Simulation summary

Compound  Symmetry  System  Theory  Remark  Result
Al3W  #25  V(Al)^0 (site 1 of 3), supercell of 32 atoms, under aluminum-rich conditions  r2SCAN+SOC  -  E_form 1.24 eV
Al3CrLa2(10-10) slab  #194  4.9 Å slab  HSE06  doubtful: it includes the strain energy of another functional's geometry  γ_surf 0.96 J/m²
palladium sulfide(11-20) slab  #194  7.2 Å slab  r2SCAN  doubtful: it includes the strain energy of another functional's geometry  γ_surf 0.56 J/m²
As3Ga5InSb3  #25  V(Sb)^0 (site 3 of 3), vs. pure elements, 24 atoms/cell  HSE06  doubtful: it includes the strain energy of another functional's geometry  E_form 2.98 eV